Formula	System	Functional	Remark	Result
β-Si3N4(0001) with 6.0 NH2 and 6.0 NH per nm²	etch step (*N)2(*NH)SiF + HF(g) + HF(g) → (*N)(*NH)SiF2 + *NH + HF(g) (HF breaking the Si-N back bond (to *N), with a second HF as the proton's relay), 1.50 nm² cell	rev-vdW-DF2//r²SCAN+rVV10	not checked against measurements	net reaction energy including product desorption, relative to the separated reactants 0.24 eV; ΔE (separated reactants → separated products, best site) -0.18 eV; ΔE from separated reactants to adsorbed products, prior to desorption -0.07 eV
clean GaAs(001)-c(4×4)β surface	reaction GeH4(g) → GeH3* + H* (dissociative adsorption) at the two atoms of one dimer (bare As and bare As), the dimer is the middle one of its block, 1.28 nm² cell	HSE06-D3(BJ)//r²SCAN+rVV10	not checked against measurements; other bonds change too	energy of reaction, from isolated reactants to product 0.38 eV
the reaction CH3C(CH2)NCHCHN* → CH2C(CH2)NCHCHN* + H* on Al-terminated NiAl(100)	-	r²SCAN+rVV10//rev-vdW-DF2	not checked against measurements	reaction energy at infinite separation of the adsorbed species -0.65 eV
HCHO(ads) → CH₂(ads) + O(ads) on Al-terminated D023-ZrAl₃(110)	-	optB88-vdW//rev-vdW-DF2	not checked against measurements	reaction energy at infinite separation of the adsorbed species -2.07 eV
direct dissociation of CH* to adsorbed C and adsorbed H over Ir(100)	-	rev-vdW-DF2	not checked against measurements	reaction energy at infinite separation of the adsorbed species 0.09 eV
CHCHCHCHCH* dissociation into CHCHCH* and C₂H₂* on the Co/Si-terminated CoSi₂(110) surface	-	RPBE//rev-vdW-DF2	not checked against measurements	reaction energy at infinite separation of the adsorbed species -0.88 eV
hydroxylated monoclinic HfO₂(-111) surface bearing 2.3 terminal OH and 2.3 bridging OH per nm²	reaction O-H* + SiH(NMe2)3 → O-SiH(NMe2)2* + HNMe2 (first ligand exchange), 1.31 nm² cell	RPBE//r²SCAN+rVV10	not checked against measurements; other bonds change too; the by-product is still bonded	reaction energy ΔEr before product desorption, referenced to the separated reactants 1.80 eV
Hf(NH)F* dissociation into HfF* and NH* on the Hf/N-terminated HfN(100) surface	-	rev-vdW-DF2	this method puts whole depositions too far uphill	reaction energy at infinite separation of the adsorbed species 2.40 eV
reaction RhCl(PF₃)₂* + B* → Rh(PF₃)₂* + BCl* on the Rh(100) surface	-	RPBE//rev-vdW-DF2	this method puts whole depositions too far uphill; a bond is so stretched that an adsorbate may be little more than its pieces; a ligand is bound by another atom than usual	reaction energy at infinite separation of the adsorbed species 0.40 eV
α-SiO₂ (cristobalite) (101) functionalized with 4.9 NH₂ groups per nm²	etch step (*O)3SiF + HCl(g) → (*O)2SiClF + *OH (HCl breaking the Si-O back bond), 1.63 nm² cell	rev-vdW-DF2//r²SCAN+rVV10	not checked against measurements; the surface is metastable, as it has a lower form	ΔE_rxn from isolated reactants to product 0.67 eV; reaction energy E_rxn of product formation at the best site located, referenced to infinitely separated reactants 0.09 eV
SiCl₃(ads) → SiCl₂(ads) + Cl(ads) on HfSi(210) (Si termination, b < c < a setting)	-	r²SCAN+rVV10//rev-vdW-DF2	not checked against measurements	reaction energy at infinite separation of the adsorbed species -0.30 eV
N₂O* → N₂* + O*, Ru(0001), 1.9 chd nm⁻² precoverage	1.59 nm² cell, chd: 1,3-cyclohexadiene	optB88-vdW//rev-vdW-DF2	not checked against measurements	reaction energy at infinite separation of the adsorbed species -2.88 eV
decomposition of SiFN(CH₃)₂* into SiN(CH₃)₂* and F* over the Mo/Si-terminated (110) facet of MoSi₂ in its tetragonal phase	-	r²SCAN+rVV10//rev-vdW-DF2	not checked against measurements	reaction energy at infinite separation of the adsorbed species 0.68 eV
WO(C₂H₅)F₃* → WOF₃* + C₂H₅* on W(110)	-	optB88-vdW//rev-vdW-DF2	this method puts whole depositions too far uphill	reaction energy at infinite separation of the adsorbed species -0.90 eV
pristine rutile GeO₂(110)	etch step *GeF + HF(g) → *GeF-F + H (on 1 O) (HF splitting its H-F bond; once the site has reacted with 1 HF), 1.07 nm² cell	RPBE//r²SCAN+rVV10	not checked against measurements; other bonds change too; sensitive to the slab's thickness	ΔE_rxn from isolated reactants to product 0.23 eV
elementary step CCOH* → CCO* + H* on the Al/Cu-terminated η2-CuAl(001) surface, with cell axes ordered b < c < a	-	r²SCAN+rVV10//rev-vdW-DF2	not checked against measurements	reaction energy at infinite separation of the adsorbed species -0.52 eV
surface reaction cod* → cyclo[CH₂CH₂CHCHCH₂CHCHCH]* + H* on the (111) facet of Pt	cod: 1,5-cyclooctadiene	RPBE//rev-vdW-DF2	not checked against measurements	reaction energy at infinite separation of the adsorbed species -0.11 eV
Si₃H₈* → SiH₃SiHSiH₃* + H* on Si-terminated TaSi₂(10-12) with 11.8 Si/nm² preadsorbed	1.53 nm² cell	optB88-vdW//rev-vdW-DF2	not checked against measurements	reaction energy at infinite separation of the adsorbed species -1.17 eV
α-AlF₃(01-12) (CN = 5 site)	ligand transfer F* + Al(C2H5)3 → C2H5* + AlF(C2H5)2, which hands C2H5 to a top Al atom (originally bonded to 5 F), 1.92 nm² cell	HSE06-D3(BJ)//r²SCAN+rVV10	not checked against measurements; the product has a lower form	net reaction energy including product desorption, relative to the separated reactants 1.02 eV; product desorption energy 2.22 eV
C2* → 2 C* on the Al/Ru-terminated RuAl(110) surface	-	rev-vdW-DF2	not checked against measurements	reaction energy at infinite separation of the adsorbed species -0.73 eV
bare Cu(111)	reaction CCTBA → CO* + C11H10Co2O5* (dissociative adsorption), 0.88 nm² cell	RPBE//r²SCAN+rVV10	not checked against measurements	energy of reaction, from isolated reactants to product 1.12 eV
α-Al₂O₃(0001) after chlorination, with 5.1 terminal Cl/nm² and 5.1 bridging OH/nm²	reaction O-H* + InMe3 → O-InMe2* + CH4 (first ligand exchange), 1.37 nm² cell	RPBE//r²SCAN+rVV10	not checked against measurements	energy of the separated products relative to the separated reactants 0.28 eV
reaction step from Al(CH₃)₃* and MoO₂I₂* to Al(CH₃)₃I* and MoO₂I* on the Mo(111) facet	-	RPBE//rev-vdW-DF2	this method puts whole depositions too far uphill; a bond is so stretched that an adsorbate may be little more than its pieces; a pose with a barely broken bond is lower	reaction energy at infinite separation of the adsorbed species 1.73 eV
CH₃CCH₃(ads) → CH₃CCH₂(ads) + H(ads) on Al/Cu-terminated θ-CuAl₂(101)	-	RPBE//rev-vdW-DF2	not checked against measurements	reaction energy at infinite separation of the adsorbed species -0.06 eV
reaction Al(N(CH3)2)2(acac)* → Al(N(CH3)2)2* + acac* on Al-terminated Ni2Al3(10-11)	acac: acetylacetonate	rev-vdW-DF2	this method puts whole depositions too far uphill	reaction energy at infinite separation of the adsorbed species 0.07 eV
SiH(CH₃)₃(a) → Si(CH₃)₃(a) + H(a) on the Ni(111) facet	-	r²SCAN+rVV10//rev-vdW-DF2	not checked against measurements	reaction energy at infinite separation of the adsorbed species -1.11 eV
reaction NiCl2* + SiCl3* → NiCl* + SiCl4* on Ni/Si-terminated NiSi(010) (axes b < a < c)	-	RPBE//rev-vdW-DF2	this method puts whole depositions too far uphill	reaction energy at infinite separation of the adsorbed species 0.29 eV
reaction cyclo[C(CH)CCHCHCH]* → cyclo[CCCHCHCH]* + CH* on Si-terminated ZrSi2(021) (axes c < a < b)	-	rev-vdW-DF2	not checked against measurements	reaction energy at infinite separation of the adsorbed species 0.10 eV
the reaction Ta(CH3O)5(NH2)* → Ta(CH3O)5(NH)* + H* on N-terminated ε-TaN(10-11)	-	RPBE//rev-vdW-DF2	this method puts whole depositions too far uphill	reaction energy at infinite separation of the adsorbed species -1.78 eV
the reaction C2H2* → 2 CH* on Si/Ti-terminated C54-TiSi2(131) (axes a < b < c)	-	RPBE//rev-vdW-DF2	not checked against measurements	reaction energy at infinite separation of the adsorbed species 0.13 eV
dimer-reconstructed Si(100)-(2×1) surface with each dimer atom capped by one F	etch step F(g) → F (on its neighbour Si), with none of the surface's bonds parted (the first reaction of F• near the C-Si back bond of (*Si)2(*SiF)CF; C in place of the reacting Si atom), 1.18 nm² cell	r²SCAN+rVV10	not checked against measurements; a structure isn't fully relaxed; its electronic state is in doubt	reaction energy referenced to the separated reactants -3.55 eV
the reaction Ti(CH3CH(CH2)O)(CH3CH(CH3)O)3* → Ti(CH3CH(CH3)O)3* + CH3CH(CH2)O* on Si/Ti-terminated Ti5Si3(0001)	-	r²SCAN+rVV10//rev-vdW-DF2	this method puts whole depositions too far uphill; run without spin, with rev-vdW-DF2's change with spin added; the program warned about an electronic state	reaction energy at infinite separation of the adsorbed species -1.04 eV